Calculated properties

transition-state theory on ωB97M-V//r2SCAN+rVV10 run on amorphous HfO₂ surface with an OH density of 6.7 nm⁻², reaction HfCl4 → HfCl3* + Cl* at a full inhibitor layer of 1,2,4-triazole (bound by triazole + OH* → C2H2N3* + H2O; 4.2 per nm²), supercell area 1.19 nm², p_gas = 10 Pa (remark: not checked against measurements; one patch of a glass that a learned potential made; with estimated vibrations) finished: log10(k/s⁻¹) from the adsorbed state at 250 °C = -7.4